DFT results

amorphous AlF3, top Al atom (originally bonded to 5 F) carrying 1 C2H5 (the surface has 1 F fewer), 1.39 nm² cell by r2SCAN+rVV10 (remark: one site of one small amorphous model) → Bader charge of the Al atom 2.55 e, total Bader charge of the ligands -0.72 e, outward displacement of the Al atom 0.08 Å, length of the Al atom's shortest bond to the surface 1.82 Å, number of the Al atom's remaining bonds to the surface 4
O-covered Ir(111) (0.25 ML, fcc sites, 2×2), surface Ir atom (bonded to 9 Ir, and to Cl of the adsorbate; 1.2 Å below the adsorbate-free surface's top heavy atom) beside reacted SiMe3Cl (split into C3H9Si (on O) and Cl (on Ir)), surface coverage 0.98 nm⁻² by r2SCAN on r2SCAN+rVV10 geometries (remark: other products may be lower) → Bader charge of Ir (ground state) 0.13 e, Bader charge of Ir (with the core hole, counting its charge) -0.04 e
B11 ZrAg [P4/nmm], r2SCAN structure by PBEsol → product ρλ of resistivity and mean free path (constant mean free path, along a) 11.9 ×10⁻¹⁶ Ω m², product ρλ of resistivity and mean free path (constant mean free path, along c) 15.9 ×10⁻¹⁶ Ω m², product ρλ of resistivity and mean free path (constant mean free path, from the conductivity's mean over directions) 13.0 ×10⁻¹⁶ Ω m²
single interstitial Ru atom in a-Ta4N, inserted into the largest voids, then relaxed, average over sites by RPBE on r2SCAN geometries (remark: not checked against measurements; a learned potential made the glass) → solution energy (against bulk Ru) -0.62 eV